Simulation summary

With r²SCAN on HSE06 geometries, we obtain for the In–vacancy complex (InGa–VGa) in hexagonal gallium nitride (charge -1, spin 1, about Cs symmetry, nucleus: Ga with 4 N at 1.92 to 1.95 Å, 1.92 Å from the atom with the most spin, mean of 2 alike) a nuclear quadrupole coupling constant (NQCC) of gallium-69 of 11.5 MHz and a net unpaired spin inside the atomic Voronoi polyhedron of -0.007 electrons.
With RPBE//rev-vdW-DF2, we obtain for the reaction RhH(PF3)4(g) + Al(N(CH3)2)3(g) → RhAl(s) + HN(CH3)2(g) + 4 PF3(g) + 2 CH3NCH2(g) + H2(g) (remark: this method missed its lab check, putting depositions too far uphill) a ΔE_rxn (electronic) of 1.79 eV, a free energy of reaction, ΔGr, at 200 °C and a partial pressure of 1 bar for each gas of -3.15 eV, a free energy of reaction, ΔGr, at 300 °C and a partial pressure of 1 bar for each gas of -4.06 eV and a free energy of reaction, ΔGr, at 400 °C and a partial pressure of 1 bar for each gas of -4.96 eV.
With DD-PBE0 on HSE06 geometries, we obtain for the F–Ti complex (FO–TiHf) in monoclinic hafnium oxide [#14] (charge -1, spin 1, on the O site with 3 Hf at a mean 2.08 Å, about C1 symmetry, nucleus: O with 3 Hf at 2.09 to 2.21 Å and 1 Ti at 2.24 Å, 2.24 Å from the atom with the most spin) an a_iso(¹⁷O) of 1.13 MHz, an A_dip(¹⁷O) (A∥ = A_iso + 2A_dip) of -1.29 MHz, a ¹⁷O quadrupolar coupling constant CQ of 0.31 MHz and a net unpaired spin inside the atomic Voronoi polyhedron of 0.041 electrons.
With TASK on r²SCAN geometries, we obtain for GaAlAs₂ (space group P-4m2) with 12.5% of the Ga atoms replaced by Cd (1.4×10²¹ cm⁻³) (ordered alloy, neutral dopants in a periodic supercell, undoped r2SCAN lattice parameters, without SOC) (remark: the same calculation in HSE06 missed its lab check) a Drude optical mass parallel to c for the rigid valence bands of the undoped host with the same number of holes of 0.503 m_0 and a rigid-band in-plane (⊥ c) optical effective mass of the undoped host at the same hole density of 0.503 m_0.
Calculations on a short-circuited SrVO₃(001)/wurtzite GaN(0001)/SrVO₃(001) capacitor with SrO-terminated electrodes (8 cation layers thick, cubic perovskite SrVO₃ strained to match the film, single domain with abrupt interfaces) with spin-polarized r²SCAN+rVV10 on geometries relaxed without spin (remark: the same calculation in HSE06 missed its lab check; an electrode reconstructed; sensitive to spin; carriers spilled into the film in r2SCAN+rVV10, so barriers and fields reflect a pinned band edge, not the interface; in GaN, electron barriers came out too high and hole barriers too low) yield an electron SBH at the interface on the tail side of the polarization vector of 2.62 eV, an EC − EF at the interface that the polarisation points towards of -0.81 eV, a Φp (P pointing away from the interface) of -0.31 eV and a Φp (P pointing toward the interface) of 3.12 eV.
With optB88-vdW on rev-vdW-DF2 geometries, we obtain for an ordered monolayer of the amine C10H6F17N (R-NH2 → RNH2*, R = 1H,1H,2H,2H-perfluorodecyl) on uncoated rutile-phase SnO₂(110) (1-molecule cell, 2.33 molecules/nm²) (remark: not checked against measurements; sensitive to the slab's thickness) a grafting energy per molecule from the vapour onto the ungrafted surface (favourable when negative) of -3.14 eV.
Calculations on self-trapped holes (a peroxide at charge +2) in amorphous Ga-Zn oxide (Ga:Zn = 1:1) (on atoms within a few Å of an O site at the VBM, initially bonded to Ga (1.85 Å), Zn (1.92 Å) and Zn (2.04 Å)) with DD-PBE0 (remark: a learned potential made the glass; not checked against measurements, and a related check on crystals missed; a single hole may be bound too weakly; one site in one model; a lower form of another sort isn't counted) yield a U_eff of -1.78 eV.
Calculations on the aqueous oxidation of the Si-Si bond of Si(SiH3)2F-SiH3 (a cluster model of silicon) by H2O2 with HCl (3 further explicit waters, etchant at 1 mol/L, its parts already together, one-step oxidation) with LC-ωPBE-D3(BJ)/SMD//B3LYP-D4 (remark: this method missed its lab check) yield a Gibbs free energy barrier at 25 °C (largest rise from the reactants or any preceding minimum) of 121.6 kJ mol⁻¹ and a log10 of the reaction rate per bond in 1/s from the Eyring equation at 25 °C with the preassociated etchant complex at 1 M of -8.5.
Calculations on the gas-phase formation of BH₂CH₃ and SiH₃CH₃ from BH(CH₃)₂ and SiH₄ via ligand exchange with ωB97X-D3(BJ) yield a molar reaction entropy ΔrS at T = 298 K and p = 1 bar of 8.9 J/(mol K) and a ΣZPE(products) − ΣZPE(reactants) of 2.6 kJ mol⁻¹.
Calculations on Pd-doped Rh(111) (one substitutional dopant, site 2.2 Å below the surface) with BEEF-vdW on rescaled rev-vdW-DF2 geometries (remark: the same calculation in rev-vdW-DF2 missed its lab check on pure metals) yield a Pd-for-Rh substitution energy vs. solid palladium and rhodium of 0.34 eV and a segregation energy E_seg with respect to the same type of site at a depth of 4.3 Å (negative if this site is favoured) of 0.01 eV.
With r²SCAN+rVV10, we obtain for the reaction Br* + H* → HBr(g) (recombinative desorption) at two neighbouring top atoms (C-Br and C-H) on otherwise H-covered diamond(111) (0.88 nm² cell) (remark: its k-points omit Γ, so the gap may be too wide) a position of the slab's highest filled level on the vacuum scale prior to the reaction step of -4.54 eV and a lowest unoccupied eigenvalue of the slab prior to the step (E_vac = 0) of -1.51 eV.
Calculations on the removal of one surface atom as SiBr2(g) on initially bare Si(100), with buckled dimers (p(2×2)), after adsorbing 5.1 HBr per nm² (1.18 nm² cell) with RPBE//r²SCAN+rVV10 (remark: not checked against measurements; a rebuilt layer, which a real surface needn't reach; an upper bound) yield a removal energy of the most easily removed site found, with surface species providing any ligands of 0.93 eV.